Computed values

Q: What does MACE-MPA-0 (machine-learned potential) give for HfWN<sub>2</sub> in P-6m2, No. 187?
A: The ΔH<sub>f</sub> is -0.8 eV/atom.

Task: estimate the HSE06@PBE result for the (11-20) surface of Zn4S3Se in P3m1 (7.6 Å film).
Answer: ionization potential 6.8 eV

Q: What does r2SCAN give for SnSiC<sub>2</sub> in R3m, No. 160?
A: The calculated minimum direct band gap is 2.515 eV.

Q: What does MACE-MPA-0 (machine-learned potential) give for CaNi<sub>2</sub>As<sub>2</sub>(100) surface in I4/mmm, No. 139 (d<sub>slab</sub> = 6.2 Å)?
A: The specific surface energy is 0.9 J/m2.

Task: estimate the PBE result for a neutral Zr-on-Fe antisite in C15 ZrFe2 in Fd-3m (24-atom cell).
Answer: D(E) averaged from about 0.4 eV below to about 0.4 eV above E<sub>F</sub> 0.998 states/eV per atom, spin polarisation near the Fermi level -12.60 %, total spin magnetic moment of the cell 19.26 μ_B and maximum local spin moment 1.638 μ_B

Task: estimate the rVV10 result for fcc Cu(001) surface (d<sub>slab</sub> = 16.3 Å).
Answer: WF 4.8 eV
In the lab, it shows a work function of 4.6 eV (single crystal, (001) face).

Q: What does PBEsol give for GeSiCSn in P3m1, No. 156?
A: The average volume per atom is 18 Å³ per atom.

Q: What does MS2 give for a two-dimensional crystal of P-AuBr (1 layer thick)?
A: The directionally averaged hole effective mass (harmonic mean) is 0.326 m_0.

Q: What does PBEsol give for the (11-20) surface of CuGaSSe in P3m1 (5.8 Å film)?
A: The ionization potential is 5.2 eV.

Q: What does PBEsol give for Zr substituting for Ti in TiSiC2 in R3m (under -1% of biaxial strain in the (0001) plane (on the ordered crystal's own axes), 1 in 16)?
A: The substitutional energy is 0.5 eV.

Q: What does r2SCAN give for AuIn<sub>2</sub>Sb<sub>2</sub> in P2/c, No. 13?
A: The D(E) averaged from about 0.2 eV below to about 0.2 eV above E<sub>F</sub> is 0.328 states/eV per atom.

Task: estimate the PBEsol result for InGaAsSb(11-20) surface in R3m, No. 160 (d<sub>slab</sub> = 8.8 Å).
Answer: electron affinity χ 3.9 eV

Q: What does PBE give for Pt<sub>2</sub>Al<sub>3</sub> in P-3m1, No. 164?
A: The average volume per atom is 16 Å³ per atom.

Task: estimate the LDA result for SnGeTe<sub>2</sub> in Cm, No. 8.
Answer: lattice constant b 4.275 Å, c-axis length 7.435 Å, crystal density 6.646 g/cm³, average nearest-neighbor distance 2.890 Å, lattice angle β of the conventional cell 109.5 degrees and separation of the closest pair of atoms 2.825 Å

Q: What does PBE give for Hf<sub>3</sub>CN<sub>2</sub>(010) surface in Immm, No. 71 (d<sub>slab</sub> = 4.6 Å)?
A: The specific surface energy is 1.7 J/m2.

Task: estimate the HSE06@PBE result for TaNbO<sub>5</sub>(100) surface in Pmn2<sub>1</sub>, No. 31 (d<sub>slab</sub> = 9.6 Å).
Answer: calculated bandgap energy 4.1 eV